DFT results

With rev-vdW-DF2, we obtain for atomic Ru adsorbed on Al-terminated RuAl(100) precovered with 9.3 Al per nm² (1.07 nm² cell) a shortest adsorbate-to-substrate Ru–Al bond distance of 2.51 angstrom and a nearest-neighbor distance from adsorbate Ru to surface Ru of 3.07 angstrom.